When the (11-20) surface of SrPd2In (P63/mmc) (9.2 Å film) is calculated with GAM (remark: doubtful), the density of electronic states g(E) within roughly 0.2 eV on either side of the Fermi level is 0.418 states/eV per atom. When a (001)-oriented Zn₃Y surface (Pnma, No. 62) (9.9 Å thick film) is calculated with BEEF-vdW, the density of electronic states g(E) within roughly 0.2 eV on either side of the Fermi level is 0.716 states/eV per atom. When CoNi2Te2 (Ibam) is calculated with DFT-PBEsol, the density of electronic states g(E) within roughly 0.2 eV on either side of the Fermi level is 0.544 states/eV per atom. We ran optB88-vdW on SnTaHfSe₆ (Cm, No. 8) and found that its density of electronic states g(E) within roughly 0.2 eV on either side of the Fermi level is 0.252 states/eV per atom. We ran DFT (LDA) on the (11-20) surface of SrGa5 (P6/mmm) (11.4 Å film) (remark: doubtful) and found that its density of electronic states g(E) within roughly 0.2 eV on either side of the Fermi level is 0.500 states/eV per atom. We ran DFT-PBEsol on a (100)-oriented GaCoMn surface (I4mm, No. 107) (5.9 Å thick film) and found that its density of electronic states g(E) within roughly 0.2 eV on either side of the Fermi level is 0.671 states/eV per atom, its electron spin polarization in an energy window around E_F is -9.24 % and its largest atomic spin magnetic moment is 3.646 Bohr magnetons. When a (110)-oriented PdPtTe₄ surface (C2/m, No. 12) (11.9 Å thick film) is calculated with DFT-r2SCAN, the density of electronic states g(E) within roughly 0.2 eV on either side of the Fermi level is 0.419 states/eV per atom. We ran DFT-r2SCAN on the (001) surface of In2Se (Cmcm) (15.0 Å film) and found that its density of electronic states g(E) within roughly 0.2 eV on either side of the Fermi level is 0.168 states/eV per atom.